compound	space group	case	functional	result
Mn5Ge2Si	Pbam	-	PBE	lattice constant a 5.151 Å; lattice constant b 10.15 Å; lattice constant c 3.797 Å
MnNb2Si6	C222	+1% biaxial strain parallel to (001)	PBE	lattice constant a 4.678 Å; lattice constant b 8.301 Å; lattice constant c 6.506 Å; density 5.380 g/cm³; mean distance to the nearest neighbour 2.522 Å; shortest distance from Nb to its first shell of neighbours 2.560 Å